Computed values

With r2SCAN, we obtain for a Zn atom (neighbours O at 1.93, 2.00, 2.06 and 2.11 Å; nearest metal Zn at 2.70 Å; 3.72 Å from the defect) at an O vacancy holding one H (charge 0; as H on metal; the missing O was bonded to 1 Ga and 3 Zn; nearest metals Ga at 2.0 Å, Zn at 2.0 Å, Zn at 2.5 Å, Zn at 2.5 Å and Zn at 2.8 Å) in amorphous gallium-zinc oxide (1:2 Ga:Zn) (remark: not checked against measurements; a learned potential made the glass; the isotropic part lacks core polarization; this form is never the stable one in HSE06) an isotropic ⁶⁷Zn hyperfine coupling constant of 11.9 MHz, a smallest-magnitude principal component of the zinc-67 hyperfine interaction of 10.6 MHz, a ⁶⁷Zn hyperfine coupling Ayy (intermediate-magnitude principal value) of 11.1 MHz and a principal ⁶⁷Zn HFCC (largest in magnitude) of 13.9 MHz.
With r²SCAN + T-matrix and Boltzmann transport, we obtain for a beryllium-for-gallium substitution (BeGa) in beta-Ga₂O₃ (Ga tetrahedral site, q = +1, defect density 1e20 cm⁻³, without phonon–carrier scattering, orientation-averaged) (remark: this method missed its lab check on dopants that give free carriers; the defect's scattering is probably a little low; probably a little high, from the phonon mesh) a suppression of the phonon thermal conductivity at 300 K of 25 % and an added lattice thermal resistivity Δ(1/κL) at 300 K of 18 m K/kW.
Calculations on the band of the O-H stretch of hydrogen-bonded OH bonded to Si (one mode per cell) at the reacting site before the step O-MoCl3(OH)* + H2O → O-MoCl2(OH)2* + HCl (earlier: MoCl5 binds at O-H and loses Cl as HCl, then H2O replaces the grafted group's Cl with OH, releasing HCl) on Q³ α-cristobalite SiO₂(101) surface (4.9 SiOH nm⁻²) (A_cell = 1.6 nm²) with PBEsol (remark: not checked against measurements) yield an absolute IR intensity A per cell (E-field perpendicular to the surface) of 180 km/mol.
With r2SCAN, we obtain for a Zn atom (bonded to 4 O; 2.71 Å from the defect) at an O vacancy with one H 3.0 Å away (charge -1; as H on metal; the missing O was bonded to 1 Ga and 2 Zn; the metals nearest to the vacant site are Ga at 1.6 Å, Zn at 1.7 Å, Zn at 2.0 Å, Zn at 3.0 Å and Zn at 3.2 Å) in non-crystalline In–Ga–Zn oxide with [In]:[Ga]:[Zn] = 5:1:3 (remark: such values missed their lab check; a learned potential made the glass; it may ionize in a larger cell; metals trap two of the electrons, and in HSE06 such forms are almost never as stable as charge +1) a C_Q(⁶⁷Zn) of 24.6 MHz and a η (EFG) of 0.85.
Calculations on hydrogen interstitial defect in a-In-Hf-O, In/Hf = 5/1 (mean value over the sites) with DD-PBE0 (remark: a learned potential made the glass; not checked against measurements) yield a (+1/-1) transition level below the conduction band minimum (only hydride configurations counted for charge -1) of -0.60 eV.
Calculations on the first transition state in the aqueous cleavage of the B-O bond of B(OH)2-OSi(OH)3 (a cluster model of borosilicate glass) by H3PO4 (6 further explicit waters, etchant at 1 mol/L, associative path; at this point: B-O forms and H transfer) with B3LYP-D4/C-PCM yield a B-O bond distance (bond to the leaving group) of 1.404 Å, an imaginary frequency magnitude of 178 cm⁻¹, an internuclear distance of the nascent B–O bond of 1.968 Å and a bond angle between the attacking and departing groups of 96 °.
With r²SCAN+rVV10, we obtain for (001)-oriented polar orthorhombic Hf₀.₅Zr₀.₅O₂ (space group Pca2_1) between short-circuited titanium-terminated TiN(111) electrodes (8 cation planes thick, ordered alloy, rock-salt TiN strained to fit the film, abrupt single-domain model, polarization counted from cubic fluorite, with Nb in place of the metal of the electrode's first plane at its top interface, polarized toward the top interface, planes counted from the interface that the polarization points away from) (remark: not checked against measurements) an out-of-plane component of the cation–anion relative polar displacement for cation layer 2 of 0.31 Å, an out-of-plane component of the cation–anion relative polar displacement for cation layer 3 of 0.32 Å, an out-of-plane component of the cation–anion relative polar displacement for cation layer 4 of 0.32 Å, an out-of-plane component of the cation–anion relative polar displacement for cation layer 5 of 0.33 Å, an out-of-plane component of the cation–anion relative polar displacement for cation layer 6 of 0.33 Å and an out-of-plane component of the cation–anion relative polar displacement for cation layer 7 of 0.33 Å.
With DD-r²SCAN, we obtain for a hydrogen–oxygen defect pair (Hᵢ–O_N) in wurtzite AlN (P6₃mc) (net magnetization 1 μB (q = +1), 0 μB (q = 0)) (remark: one charge is never the lowest (negative U); such values missed their lab check) a PL band width W(0 K) for electron capture by the +1 state of 0.86 eV.
Calculations on HfC (Fm3̄m) (under [111] uniaxial tensile stress) with r2SCAN (remark: past the first instability in r2SCAN) yield a smallest hafnium–carbon separation at maximum stress between atoms that were neighbours at zero strain of 2.56 Å and a longest Hf-C distance at maximum stress among pairs that are neighbours in the undeformed lattice of 2.56 Å.
Calculations on the gas-phase dissociation Mn(CF3)(CO)5⁻ (in loosely held pieces) → Mn(CF3)(CO)4⁻ + CO with ωB97M-V//ωB97X-D3(BJ) (remark: not checked against measurements) yield a 0 K dissociation energy of 0.09 eV.
With RPBE, we obtain for Ru (Fm3̄m) (under [221] uniaxial tensile stress) (remark: past the first instability in r2SCAN) a Cauchy stress at 17.5% tensile strain of 35.7 GPa.
With G0W0@ωB97X-D3(BJ)//ωB97X-D3(BJ), we obtain for gaseous As(NMe2)3 (name: tris(dimethylamino)arsine) a vertical ionization energy from occupied level 7 (counted from the HOMO, degenerate levels as one) of 12.8 eV, a vertical ionization energy from occupied level 8 (counted from the HOMO, degenerate levels as one) of 13.1 eV, a vertical ionization energy from occupied level 9 (counted from the HOMO, degenerate levels as one) of 13.6 eV, a vertical ionization energy from occupied level 10 (counted from the HOMO, degenerate levels as one) of 13.9 eV, a vertical ionization energy from occupied level 11 (counted from the HOMO, degenerate levels as one) of 14.2 eV and a vertical ionization energy from occupied level 12 (counted from the HOMO, degenerate levels as one) of 14.5 eV.
Calculations on perovskite SrTiO₃:Ca (4 Ca_Sr per 8 f.u.) (single quasirandom cell, (111) film, biaxial strain ε∥ = +2%, SG P1) with r²SCAN+rVV10 (remark: not checked against measurements) yield a calculated energy gap of 2.51 eV.
With HSE06 on r²SCAN geometries, we obtain for an O atom (bonded to 4 Zn; 3.32 Å from the defect) at interstitial H (charge -1; as H on metal; nearest metals Zn at 1.7 Å, Zn at 1.7 Å, Zn at 1.9 Å, Zn at 3.1 Å and Zn at 3.2 Å) in amorphous indium-zinc oxide (1:5 In:Zn) (remark: such values missed their lab check; a learned potential made the glass; usually not the lowest form at this charge) a NQCC C_Q for ¹⁷O of 2.81 MHz.
Calculations on a vacancy–nitrogen defect pair (VO–NO) in MgO (Fm3̄m) (charge +2, spin 1/2, about C2 symmetry, nucleus: Mg with 4 O at 1.96 to 2.09 Å and 1 N at 2.07 Å, 2.07 Å from the atom with the most spin, mean of 2 alike) with PBEsol on HSE06 geometries (remark: the isotropic part lacks core polarization) yield a ²⁵Mg Fermi contact term a_iso of 4.27 MHz and an anisotropic ²⁵Mg hyperfine coupling constant b (A∥ = a + 2b) of -0.23 MHz.
With r2SCAN, we obtain for Al on Si's site next to N on O's site in HfSiO4 (I41/amd) (charge +3, C1 symmetry) a N–O bond length at the defect of 1.165 Å and a net spin magnetic moment of 1 μ_B.
Calculations on the reaction WCl₆(gas) + 3/2 CH₃OH(gas) ⟶ W(solid) + 3/2 CO(gas) + 6 HCl(gas) with ωB97M(2) with measured sublimation enthalpies (remark: the same calculation in ωB97M-V missed its lab check) yield a change in enthalpy on reaction, ΔH, at 298 K of 1.73 eV.
With DLPNO-CCSD(T)/CBS//B3LYP-D4 plus ωB97M-V/SMD solvation, we obtain for the reaction H₂O + In(OH)₂(NHInF₂(H₂O))(H₂O) → In(OH)₂(NH₂)(H₂O) + InF₂(OH)(H₂O) in water (undissociated solutes at 1 mol L⁻¹ in pure water, no explicit solvent molecules) (remark: checked against only a few measurements) a Gibbs free energy change for the reaction at 25 °C of 10.3 kJ mol⁻¹.
Calculations on CHCHCHCHCO adsorbed on Pt(111) with optB88-vdW//rev-vdW-DF2 (remark: the same calculation in rev-vdW-DF2 missed its lab check) yield a formation energy referenced to gas-phase CH₄, H₂O and H₂ of 5.09 eV.
Calculations on the band of the symmetric Mo-C stretch of CH bonded to two C and three Mo (mixed with the Mo-C stretch of C bonded to three C and Mo; one mode per cell) at the reacting site after the step Pt(MeCp)Me3 → Pt(MeCp)Me2* + Me* on clean Mo(110) surface (A_cell = 1.1 nm²) with r²SCAN+rVV10 (remark: other bonds also changed, which the equation doesn't show; the product may have lower forms) yield a mean bond distance of the stretching bonds of 2.404 Å, a Cartesian interatomic force constant along the bond of 2.4 eV/Å² and a share of the assigned vibration in the band of 29 %.
Calculations on Mo_2/Si(100)-(2×1) with each dimer capped by one OH and one H, all OH groups lying along one side of the row (energetically lowest form found, including reactive binding to the surface) with PBEsol (remark: the same calculation in r2SCAN+rVV10 missed its lab check; may include a change of the surface itself; an atom lies within the surface; the lowest form lies wholly beneath the top layer; it reacts with the surface, and a lower structure may well be missing) yield an energy gain per atom on clustering of isolated adatoms (positive if clustering is favorable) of 0.25 eV, an energy per metal atom referenced to the bulk phase of the metal of 1.78 eV and a per-atom atomisation energy of the adsorbed cluster into gas-phase atoms, leaving the clean slab of 5.34 eV.
With rev-vdW-DF2, we obtain for Ir(C₂H₄)₂(acac) adsorbed on the (211) facet of iridium precovered with 5.5 H per square nanometre (1.82 nm² cell, acac: acetylacetonate) (remark: this method missed its lab check on clean surfaces) an energy of adsorption (negative = exothermic) of -2.01 eV.
With ωB97X-D3(BJ), we obtain for the product complex of the gas-phase ligand exchange Ta((CH3)3CN)(N(CH3)2)3 + SiH2Cl2 → Ta((CH3)3CN)(N(CH3)2)2Cl + SiH2ClN(CH3)2 (spin singlet) an entropy with respect to the infinitely separated reactants (298 K, 1 bar) of -220.6 J/(mol K), a nitrogen–silicon interatomic distance for the additional bond joining the reactants of 2.00 Å, a N-Si MBO (additional reactant–reactant bond) of 0.55 and a net Hirshfeld charge on the first reactant moiety of 0.36 e.
Calculations on S on C's site next to a vacancy of C in C (Fd-3m) (net spin 0 μB at charge 0 and 1 μB at charge -1) with r2SCAN (remark: such values missed their lab check) yield a PL band width W(0 K) for electron capture by the 0 state of 0.31 eV and an emission bandwidth at 0 K for hole capture by a center of charge -1 of 0.31 eV.